crystal & space group & method & result \\
\hline
Mn$_{3}$Rh$_{5}$B$_{2}$ & P4/mbm, no. 127 & r²SCAN & cell volume per atom 12.6 Å^3/atom \\
Sr$_{6}$As$_{3}$F & Cmc2$_{1}$, no. 36 & r²SCAN+rVV10 & μ$_{0M}$ 0.063 T; electron spin polarisation at ε$_{F}$ 73 % \\
Zr2Co5GaB2 & P4/mbm & r²SCAN & Zr 4d partial density of states at the Fermi level per eV per Zr atom 0.27; Co 3d partial density of states at the Fermi level per eV per Co atom 0.45; Ga 4s partial density of states at the Fermi level per eV per Ga atom 0.025; Ga 4p partial density of states at the Fermi level per eV per Ga atom 0.14; B 2p partial density of states at the Fermi level per eV per B atom 0.16 \\
Ba2Cu3ScO6 & P4/mmm & r²SCAN+U & nearest-neighbour bond length d(Cu–O) 1.81 Å; nearest-neighbour bond length d(Sc–O) 2.31 Å; nearest-neighbour bond length d(Ba–O) 2.74 Å \\
Na$_{2}$LiCdBr$_{5}$ & Cmc2$_{1}$, no. 36 & r²SCAN+rVV10 & effective mass of holes in the b direction 0.93 m₀; m$_{h}$* along a 2.2 m₀; effective hole mass along the crystallographic c axis 2.8 m₀ \\
ScHf$_{2}$Pd$_{3}$ & P4/mmm, no. 123 & r²SCAN & nearest-neighbour bond length d(Hf–Pd) 2.81 Å; nearest-neighbour bond length d(Sc–Pd) 2.93 Å \\
Ba$_{3}$SiO$_{5}$ (tribarium silicate) & P$\bar{4}$3m, no. 215 & r²SCAN & electron effective mass m* 0.45 m₀ \\
ZrTi$_{2}$Mn & Immm, no. 71 & r²SCAN & stiffness coefficient c$_{11}$ 262 GPa; stiffness coefficient c$_{12}$ 83.4 GPa; stiffness coefficient c$_{13}$ 70.9 GPa; stiffness coefficient c$_{22}$ 220 GPa; stiffness coefficient c$_{23}$ 87.3 GPa; stiffness coefficient c$_{33}$ 228 GPa \\
ZnMnTiS$_{4}$ & Imma, no. 74 & r²SCAN & zz component of the Zn electric-field-gradient tensor in its principal axis system 1.21 ×10²¹ V/m²; η$_{Q}$(Zn) 0.09; magnitude of the Zn quadrupole coupling constant 3.56 MHz; max. NQR freq. (Zn) 1.07 MHz; zz component of the Mn electric-field-gradient tensor in its principal axis system 1.91 ×10²¹ V/m²; η$_{Q}$(Mn) 0.05 \\
CsAgIrF6 & C2 & r²SCAN & local magnetic moment on Ir 0.51 μ_B \\
CaAl2Se4 & I422 & r²SCAN+rVV10 & effective mass of conduction electrons within the a–b plane 0.69 m₀; electron effective mass along the c axis 0.25 m₀ \\
ErBiCl$_{6}$ & C2, no. 5 & r²SCAN+rVV10 & mean Bader effective charge Q$_{B}$ of Er 2.12 e; mean Bader effective charge Q$_{B}$ of Bi 1.76 e; mean Bader effective charge Q$_{B}$ of Cl -0.65 e \\